Calculated properties

Calculations on the ligand transfer F* + CCl4 → Cl* + CFCl3, which hands Cl to a top Zr atom (originally bonded to 6 F) on beta-ZrF₄ (1̄11) (1.80 nm² cell) with r²SCAN+rVV10 yield a length of the newly formed Cl-Zr bond in the product of 2.33 Å.